Calculated properties

PBEsol run on Ge₂N₂O (Cmc2₁) finished: lowest ω_opt(Γ) (< 0 if imaginary) = 136.3 cm^-1
PBE run on Hf₃GeO₈ (P4̄3m) finished: lowest ω_opt(Γ) (< 0 if imaginary) = 99.43 cm^-1, average ε∞ = 4.920, long-wavelength index of refraction (isotropic average) = 2.218, birefringence (ne − no) = 0.000
PET-OMAD-S (machine-learned potential) run on ordered In₀.₅Ga₀.₅P₀.₅Sb₀.₅ (R3m) finished: lowest ω_opt(Γ) (< 0 if imaginary) = 30.64 cm^-1
PET-OMat-S (machine-learned potential) run on yttrium aluminum gallium nitride YAl₃Ga₂N₆ (P3m1), -1.2% biaxial strain in the (0001) plane finished: lowest ω_opt(Γ) (< 0 if imaginary) = 79.98 cm^-1
PBEsol run on magnesium tantalum niobium oxide MgTaNbO₆ (P4̄2₁m), -2.4% uniaxial strain along [001], other dimensions held finished: lowest ω_opt(Γ) (< 0 if imaginary) = -39.24 cm^-1, average ε∞ = 5.504, long-wavelength index of refraction (isotropic average) = 2.346, birefringence (ne − no) = 0.094
r2SCAN run on CuPt-ordered In₀.₅Ga₀.₅As finished: lowest ω_opt(Γ) (< 0 if imaginary) = 53.62 cm^-1
GFN1-xTB (tight binding) run on 4H-Ge (P63/mmc), -3% biaxial strain in the (0001) plane finished: lowest ω_opt(Γ) (< 0 if imaginary) = 36.95 cm^-1
MACE-MPA-0+D3(BJ) (machine-learned potential) run on InAl2As2Sb (Imm2), on the lattice of GaAl2As2Sb finished: lowest ω_opt(Γ) (< 0 if imaginary) = 56.30 cm^-1